am-In₂O₃, O atom (bonded to 3 In; 2.81 Å from the defect) at an O vacancy holding one H (charge +1; as H on metal; the missing O was bonded to 4 In; nearest metals In at 2.1 Å, In at 2.1 Å, In at 2.4 Å, In at 2.5 Å and In at 3.5 Å) by r2SCAN (remark: such values missed their lab check; a learned potential made the glass) -> quadrupole coupling C_Q of ¹⁷O 5.18 MHz, field-gradient asymmetry η 0.89
non-crystalline In–Ga–Zn oxide with [In]:[Ga]:[Zn] = 1:4:1, O atom (bonded to 3 Ga at 1.81 to 2.04 Å), defect-free, melt-quenched sample 7 by LAK on r²SCAN geometries (remark: such values missed their lab check; a learned potential made the glass) -> quadrupole coupling C_Q of ¹⁷O -4.77 MHz